First-principles data

crystal & space group & method & result \\
\hline
Ac₃PbTe₂ & Immm, #71 & r2SCAN+rVV10 & density of states at the Fermi energy including spin-orbit interaction 0.35 per eV per atom \\
Ga₃Pt₂Ti₃ & P6̄2m, #189 & r2SCAN & density of states at the Fermi energy including spin-orbit interaction 0.42 per eV per atom \\
Nb₆TaTi₅ & Cmmm, #65 & r2SCAN & density of states at the Fermi energy including spin-orbit interaction 1.31 per eV per atom; atomisation energy per atom including spin-orbit effects 5.66 eV per atom \\
InNbTa₄ & C2/m, #12 & r2SCAN & density of states at the Fermi energy including spin-orbit interaction 0.72 per eV per atom \\